alpha-quartz GeO₂ (space group P3₁21, #152), interstitial Ar (Arᵢ), chemical potentials referenced to the elemental phases by HSE06 (remark: a lower state may be missing; the guest may have taken a host atom's site; not checked against measurements) → E_form at the VBM (q = +2) 0.50 eV
diffusion of the interstitial H along the coincidence interface of C54 TiSi2(001) with Si-terminated 3C-SiC(111), matched at 3:7 surface cells, rotated by 10.7°, SiC strained by 1.6% and 1%, with a the shortest axis and c the longest by r²SCAN (remark: this method missed its lab check; an idealized interface) → ΔE_m ([110]) 0.78 eV, in-plane diffusion barrier ⊥ [110] 0.78 eV, lowest-direction migration energy relative to bulk 0.39 eV, migration barrier in the easiest direction minus the bulk's, plus the segregation energy 0.10 eV
hydroxylated monoclinic ZrO₂(1̄11) surface (4.5 bridging OH/nm²), C atom (bonded to 2 H, N and C; one of 4 alike) of intact adsorbed Hf(NEtMe)4, surface coverage 0.75 nm⁻² by r2SCAN+rVV10 (remark: at best metastable, as a reacted form is lower; a bond of the surface opens) → carbon–hydrogen bond length 1.09 Å, carbon–nitrogen bond length 1.49 Å, internuclear distance of the carbon-carbon bond 1.53 Å, height h above the top non-H atom of the adsorbate-free slab 2.1 Å
amorphous In-Ga-Zn-O (In:Ga:Zn = 10:1:1), 105 O atoms, melt-quench model no. 7, without defects by HSE06 on r2SCAN geometries (remark: such values missed their lab check; a learned potential made the glass) → mean absolute C_Q(¹⁷O) (all sites) 3.30 MHz, mean absolute ¹⁷O C_Q of the 42 OM3 sites (M = metal) 4.61 MHz, mean absolute ¹⁷O C_Q of the 62 OM4 sites (M = metal) 2.44 MHz